First-principles data

1. ordered Sr0.5Ca0.5Ru2Ga5 (C2/m, no. 12): r²SCAN+D3(BJ)-ATM (remark: doubtful: the cell and its end members may not have kept one structure) SrRu2Ga5–CaRu2Ga5 mixing energy (Immm endmembers as reference) -6.158 meV/atom